{"compound": "orthorhombic Ag2 Sr1 (110)", "space_group": "Imma", "system": "film 6.0 angstroms in thickness", "method": "DFT (PBE)", "electronic density of states near the Fermi level (within about 0.2 eV) [states/eV per atom]": 0.387}